We ran HSE06 on interstitial Ag in zinc-blende InAs (F-43m) and found that its nearest-neighbour Ag–As distance, charge state +1 is 2.69 angstrom.
We ran HSE06 on Ag on Al's site in zinc-blende AlAs (F-43m) (remark: this charge state isn't settled) and found that its nearest-neighbour Ag–As distance, charge state +1 is 2.52 angstrom and its distance of the Ag atom from the lattice site, charge +1 is 0.03 angstrom.